PBEsol on r2SCAN+rVV10 geometries gives a free-standing (001) film of 5 cation layers cut from α-PbO2-type (Pbcn) GeO2 (indexed on a 4.3 × 5.3 × 4.8 Å cell, bare) (remark: not checked against measurements) a surface energy (mean of both faces) of 1.22 J/m², an energy relative to the bulk rutile (P42/mnm) phase of 446.4 meV per cation, an energy of the crystal that it was cut from relative to the bulk rutile (P42/mnm) phase of 98.0 meV per cation and a magnitude of the difference between its faces' vacuum levels of 0.00 eV.